Computed values

## H-transfer step from adsorbed CH3N(CH)CH2CN(CH3)CH3 to the Ni(111) surface, CH3N(CH)CH2CN(CH3)CH3* → CH3N(C)CH2CN(CH3)CH3* + H*
optB88-vdW//rev-vdW-DF2 results
remark: not checked against measurements
reaction energy at infinite separation of the adsorbed species: -0.46 eV

## amorphous SiOCN network in which 11% of the atoms are hydrogen (simulation cell Si40O40N18C10H14), reaction Si-O + H2 → Si-H + H-O of one molecule with one Si-O bond, average of 3 typical bonds
r²SCAN+rVV10 results
remark: this method missed its lab check on reaction energies; the glass is a bond-switching model; at some sites the attacked bond doesn't fully break
overall reaction energy from the free gas molecule and guest-free glass to the product (negative if downhill): 1.99 eV

## reaction Rh(CH3C(O)CC(CH3)O)(acac)2* → Rh(acac)2* + CH3C(O)CC(CH3)O* on Al/Rh-terminated RhAl(110), acac: acetylacetonate
rev-vdW-DF2 results
remark: the barrier may be too low, as DFT didn't follow the whole path; the barrier may be far too high, as the path may not begin at the reactant's lowest pose; the saddle is mainly another motion than the bond's breaking
d_TS(Rh-O), breaking bond: 3.02 Å
abs(ν_imag) at the TS, rigid slab: 54 cm-1
net charge on the adsorbate at the saddle point (Bader partitioning): -2.94 e
zero-point energy contribution to the forward activation barrier: -0.05 eV

## alpha-quartz SiO2, boron–germanium defect pair (B_Si–Ge_Si), charge 0, spin 1/2, about C1 symmetry, nucleus: Ge with 4 O at 1.72 to 1.77 Å, part of the defect, 1.77 Å from the atom with the most spin
PBEsol on HSE06 geometries results
remark: the isotropic part lacks core polarization
⁷³Ge Fermi contact hyperfine interaction: 24.2 MHz
b(⁷³Ge) (hyperfine tensor with A∥ = a + 2b): 0.35 MHz

## CCCHCCC* on Mo(321)
rev-vdW-DF2 results
q_ads (Bader): -2.69 e
adsorbate-induced work function change, one adsorbate per 1.11 nm²: 0.09 eV
highest adsorbate normal-mode frequency (harmonic approximation): 3018 cm-1

## Al [Fm-3m], Si-N pair (Si on Al's site and interstitial N), 108-site supercell, 1.78 Å apart, sharing no host neighbours, N beside 3 Al
r²SCAN results
remark: not checked against measurements
E_bind (> 0 attractive, < 0 repulsive): -0.070 eV

## amorphous Si3N4 with surface densities of 4.3 NH2 and 4.3 NH per nm², HfCl4 adsorbed on a full inhibitor layer of CF3COOH (bound by CF3COOH + NH2* → C2O2F3* + NH3; 3.4 per nm²), less one molecule per cell,, surface cell area 1.16 nm²
optB88-vdW//r²SCAN+rVV10 results
remark: not checked against measurements; one patch of a glass that a learned potential made; the slab has a lower form
non-dissociative adsorption energy (negative if bound): -1.04 eV

## gaseous TaF5(SMe2)⁺, doublet, in loosely held pieces, cation of: (dimethyl sulfide)pentafluorotantalum
ωB97X-D3(BJ) results
shortest d(Ta–F): 1.840 Å
Ta–S separation: 4.531 Å

## CoSi2 [Fm-3m, no. 225], substrate-free layer, 1.12 nm thick, parallel to the (111) plane, 11-layer slab, Si-terminated on both sides, outermost Si–Si interlayer spacing 1.53 Å before relaxation, transport along [1-21] at 300 K
r²SCAN results
remark: not checked against measurements
Sharvin conductance per width G_Sh/W at a Fermi-level offset of -0.2 eV: 11.5 G₀/nm
Sharvin conductance per width G_Sh/W at a Fermi-level offset of -0.1 eV: 10.4 G₀/nm
Sharvin conductance per width G_Sh/W at a Fermi-level offset of +0.1 eV: 10.4 G₀/nm
Sharvin conductance per width G_Sh/W at a Fermi-level offset of +0.2 eV: 10.2 G₀/nm

## clean (0001) surface of ruthenium, reaction HfCpCl3 → C5H4Cl3Hf* + H* (by C-H scission; HfCpCl3 = trichloro(cyclopentadienyl)hafnium), supercell area 1.01 nm², p_gas = 10 Pa
transition-state theory on r²SCAN+rVV10 results
remark: this method missed its lab check on sticking probabilities
decadic logarithm of the reverse reaction rate constant, k in s⁻¹, at 250 °C: 6.9
log10 of the reactive sticking coefficient at 250 °C: 0.0

## gas-phase dissociative ionization e⁻ + Mg(NEtMe)(OH) → Mg(OH)⁺ + NEtMe + 2 e⁻
ωB97M-V//ωB97X-D3(BJ) results
remark: not checked against measurements
thermochemical threshold at 0 K: 10.29 eV

## low-density non-crystalline InGaZnO4 (mass density 5.53 g/cm³), O atom (bonded to 2 In, 1 Ga and 1 Zn; 2.84 Å from the defect) at an O vacancy holding two H (charge +2; as one H on metal and a hydroxyl; the missing O was bonded to 1 In, 1 Ga and 1 Zn; nearest metals Zn at 1.9 Å, In at 2.1 Å, Ga at 2.7 Å, Zn at 3.4 Å and Zn at 3.4 Å)
r²SCAN results
remark: such values missed their lab check; a learned potential made the glass; the sign means little, as η is near 1
¹⁷O C_Q: 2.76 MHz
asymmetry parameter of the nuclear quadrupole interaction: 0.92

## first transition state in the aqueous cleavage of the Ge-N bond of Ge(OH)3-NHGe(OH)3 (a cluster model of the oxidised surface of a nitride of Ge) by water, 3 further explicit waters, in pure water, associative path; at this point: Ge-O forms
ωB97M-V/SMD//B3LYP-D4 results
WBI of the Ge–N bond to the leaving group: 0.60
charge of the central Ge in Knizia's intrinsic atomic orbital scheme: 1.74 e
leaving N atom charge (IAO): -0.89 e
Wiberg bond index of the forming Ge–O bond: 0.08

## the reaction AlBrCl3* → AlCl3* + Br* on Al-terminated Al3Ta(110)
optB88-vdW//rev-vdW-DF2 results
remark: this method puts whole depositions too far uphill
reaction energy at infinite separation of the adsorbed species: -0.28 eV

## monoclinic Ga2O3, oxygen-site nitrogen (N_O), Wyckoff letter i, multiplicity 4, bonded to 3 Ga, mean bond length 1.87 Å
DD-RSH-CAM results
remark: this method missed its lab check
q_max (stable charge states): 1 e
lower end of the stable charge-state range: -1 e

## missing O atom with 2 H atoms added, near the boundary of amorphous HfO2 on amorphous In3GaZn2O8, depth in a-In3GaZn2O8 = 0.5 Å, relative to interface 2
r²SCAN results
remark: one site in one model; shallow levels aren't counted; the passivant doesn't stay bonded at the defect; the defect moves or rebonds away from this site; its depth differs with its charge
only stable charge state within the gap of amorphous In3GaZn2O8: 4 e